At the HSE06 hybrid DFT level, the Nb adatom defect in free-standing monolayer WSe2 (2H phase) (remark: the same atoms are lower as another defect; not checked against measurements) shows a defect formation energy in the neutral charge state, with the Nb chemical potential set by bcc Nb of 4.95 eV.